Calculated properties

Q: What does r²SCAN give for ordered Ba0.5Sr0.5Pt5 (Pmmm)?
A: The electric field gradient Vzz at Ba is 11.0 ×10²¹ V/m², the asymmetry parameter η of the Ba EFG tensor is 0.00, the absolute value of eQV_zz/h at the barium nucleus is 62.9 MHz, the frequency of the uppermost Ba NQR line is 31.4 MHz, the electric field gradient Vzz at Sr is 6.86 ×10²¹ V/m² and the asymmetry parameter η of the Sr EFG tensor is 0.03.